Q: What does GGA-PBEsol give for CaAuAl (P4/nmm)?
A: The electronic DOS in a window of about ±0.2 eV centered on the Fermi energy is 0.513 states/eV per atom.